Computed values

Q: What does r2SCAN+rVV10 give for an isolated slab with 3 metal-atom layers built from bulk antipolar Pbca Hf0.5Zr0.5O2 in the (210) orientation (clean slab, Hf and Zr on alternating planes, indexed to a 10.0 × 5.2 × 5.1 Å bulk cell) (remark: not checked against measurements; it may have no barrier to the lower form; only metastable)?
A: The magnitude of the lateral cation–anion polar displacement at the film's mid-thickness is 0.088 angstrom and the out-of-plane polar displacement of cations relative to anions at the film centre (magnitude) is 0.086 angstrom.